Simulation summary

La₂PtGa₈ (P4/mmm, No. 123); DFT-r2SCAN; density of states at the Fermi energy 0.35 per eV per atom
C2H4N5NaO6 (C2/c); r2SCAN + spin-orbit coupling; spin splitting ΔE_VB 0.00 meV; valence-band spin-splitting coefficient α 0.00 eV Å; spin splitting Δ_CB 0.00 meV; conduction band spin splitting parameter α_c 0.00 eV Å
Ba5Al (C2/m); DFT-r2SCAN; ω_p 2.01 eV; rms Fermi velocity ⟨v_F²⟩^(1/2) 3.19 ×10⁵ m/s; interconnect figure of merit ρλ 40.6 ×10⁻¹⁶ Ω m²; lowest free-carrier plasma energy 1.52 eV; ω_p,max 2.54 eV; resistivity scaling figure of merit ρλ for the best axis 26.5 ×10⁻¹⁶ Ω m²
CsCl-type VRu; DFT-r2SCAN; mean local plus induced spin moment per V atom 0.80 μB
C₃H₁₂F₃N (Pnma, No. 62); r2SCAN+rVV10 shifted to the HSE06 gap; a-axis refractive index at 589 nm 1.44; refractive index n_b at 589 nm 1.45; RI at 589 nm (along c) 1.44
CrHf₃Se₈ (R-3m, No. 166); r2SCAN+rVV10; maximum sphere-projected spin moment 2.84 μB
sanguite (potassium copper trichloride) (P2₁/c, No. 14); r2SCAN shifted to the HSE06 gap; optical absorption edge at 1 μm⁻¹ (direct transitions only) 2.99 eV; computed absorption onset relative to the band gap 0.01 eV; optical absorption edge at 10 μm⁻¹ (direct transitions only) 3.04 eV; direct-transition absorption coefficient α(589 nm) 0.00 per μm; ideal PCE at 0.5 μm absorber thickness (direct transitions only) 3.9 %
Ti₂NbAlB₈ (P6/mmm, No. 191); DFT-r2SCAN; product of resistivity and electron mean free path along the least favourable axis 26.6 ×10⁻¹⁶ Ω m²